{"formula": "tetragonal NbNi4", "sg": "No. 87", "xc": "GGA-PBEsol", "average volume per atom [Å³/atom]": 11.6}
{"formula": "LuAlNb2O8", "sg": "Cm", "xc": "GGA-PBEsol", "average volume per atom [Å³/atom]": 13.3}
{"formula": "orthorhombic Sr3SSe2", "sg": "No. 71", "xc": "r²SCAN", "remark": "doubtful: two programs disagree under PBEsol", "calculated band gap Eg [eV]": 2.71}
{"formula": "monoclinic YAgS2", "sg": "No. 5", "xc": "HSE", "calculated direct gap Eg,dir [eV]": 3.324}
{"formula": "rhombohedral ordered In0.5Al0.5P", "sg": "No. 160", "xc": "GGA-PBEsol", "εs": 12.0}
{"formula": "In2GaAl2Sb5", "sg": "R3m", "case": "at 0.5 GPa", "xc": "PET-OMat-S (machine-learned potential)", "remark": "without LO-TO splitting", "top zone-centre optical mode [1/cm]": 311}
{"formula": "orthorhombic BaCaZnAs2", "sg": "No. 36", "xc": "MACE-MPA-0+D3(BJ) (machine-learned potential)", "GH [GPa]": 29.57, "E_VRH [GPa]": 74.61, "maximum zone-centre phonon frequency ω_max of the modelled cell [1/cm]": 247.0, "VRH Poisson's ratio": 0.262, "longitudinal sound speed in the polycrystalline material [km s⁻¹]": 4.281, "isotropic aggregate VS [km s⁻¹]": 2.433}
{"formula": "tetragonal B3N2P", "sg": "No. 119", "case": "+1.5% axial strain in the [100] direction", "xc": "GGA-PBEsol", "remark": "without LO-TO splitting", "top zone-centre optical mode [1/cm]": 1025}
{"formula": "ZrF2", "sg": "R3m", "xc": "rVV10", "maximum zone-centre phonon frequency ω_max of the modelled cell [1/cm]": 441.7}
{"formula": "GaAl4P2N3", "sg": "C2", "xc": "r²SCAN", "εs": 10.6}
{"formula": "hexagonal Ti3Cu4Si2", "sg": "No. 189", "case": "lattice parameters set to Ti3Cu4Ge2 values", "xc": "r²SCAN", "⟨dNN⟩ [Å]": 2.437, "mean bond length between the Si site and its 9 nearest neighbours [Å]": 2.561}
{"formula": "tetragonal KRuO3", "sg": "No. 123", "xc": "GGA-PBEsol", "phonon-induced electrical resistivity parallel to the basal plane at 300 K [micro-ohm cm]": 11.18, "e-ph resistivity at 300 K (I ∥ c) [micro-ohm cm]": 13.42, "e-ph coupling constant": 0.380, "electron mean free path at 300 K [nm]": 6.783}
{"formula": "rhombohedral HgRhF6", "sg": "No. 148", "xc": "LDA", "mean density of states in a window of roughly ±0.2 eV centred on EF [states/eV per atom]": 0.780, "spin polarization near the Fermi level [%]": -87.77, "maximum spin magnetic moment on a single atom [Bohr magnetons]": 0.507}
{"formula": "tetragonal MoV4", "sg": "No. 87", "xc": "r²SCAN", "crystallographic density Dx [g/cm³]": 7.264, "⟨dNN⟩ [Å]": 2.597, "a-axis lattice constant [Å]": 6.737, "cell parameter along the c axis [Å]": 3.019, "mean bond length between the V site and its 14 nearest neighbours [Å]": 2.784}
{"formula": "NaBaOH", "sg": "P4/nmm", "xc": "rMGGAC", "me* [m_0]": 0.54}
{"formula": "IrCu2Al3", "sg": "Cmmm", "xc": "GGA-PBEsol", "lowest ω_opt(Γ) (< 0 if imaginary) [1/cm]": 44.19, "e-ph coupling constant": 0.354, "electron mean free path at 300 K [nm]": 12.80}
{"formula": "Ca2MgO3", "sg": "P-3m1", "xc": "r²SCAN", "maximum zone-centre phonon frequency ω_max of the modelled cell [1/cm]": 570.9}
{"formula": "Mg5ZnO6", "sg": "P4/mmm", "case": "+3% biaxial strain in the (001) plane, other dimensions held", "xc": "GGA-PBEsol", "calculated band gap Eg [eV]": 2.56}
{"formula": "hexagonal Ti6SeO5", "sg": "No. 189", "case": "biaxially strained by -2% in the (10-10) plane", "xc": "r²SCAN", "(10-10) out-of-plane strain [%]": 1.435}
{"formula": "orthorhombic AlSnSeS", "sg": "No. 46", "xc": "GGA-PBEsol", "average volume per atom [Å³/atom]": 24.2}
{"formula": "Mg2In2Se5", "sg": "P-3m1", "xc": "r2SCAN+D3(BJ)", "average volume per atom [Å³/atom]": 25.4}
{"formula": "rhombohedral ordered Na0.5Rb0.5SrCl3", "sg": "No. 146", "xc": "LDA", "remark": "doubtful: it includes the strain energy of another functional's geometry", "formation energy from the elements [eV per atom]": -2.39}
{"formula": "monoclinic ordered Na0.5Li0.5AuF4", "sg": "No. 12", "xc": "HSE", "a-axis lattice constant [Å]": 9.334, "unit cell dimension b [Å]": 6.593, "cell parameter along the c axis [Å]": 7.295, "crystallographic density Dx [g/cm³]": 5.387, "⟨dNN⟩ [Å]": 1.944, "lattice parameter β (conventional cell) [degrees]": 127.7}
{"formula": "tetragonal CaHfAu2", "sg": "No. 123", "xc": "r²SCAN", "ρλ figure of merit for basal-plane transport [10⁻¹⁶ Ω m²]": 10.70, "ρλ along the c-axis [10⁻¹⁶ Ω m²]": 26.10}